Computed values

compound  symmetry  method  remark  result
AuCuFe2Bi2  P-4m2  DFT (PBE)  -  calculated band gap 0.00 eV
vanadium tantalum silicide (VTaSi₄)  C2/m  DFT-LDA  doubtful: the average over energy may be far from the value at the Fermi level itself, and can even change the other way  electronic density of states near the Fermi level (within about 0.2 eV) 0.341 states/eV per atom
Ti2NbMoS8  C2/m  DFT (PBE)  -  electronic density of states near the Fermi level (within about 0.4 eV) 0.478 states/eV per atom
intermetallic AgCu₂Al₃  P4/mmm  PET-OMat-S (machine-learned potential)  without LO-TO splitting  maximum zone-center phonon frequency (no LO-TO splitting) 259 1/cm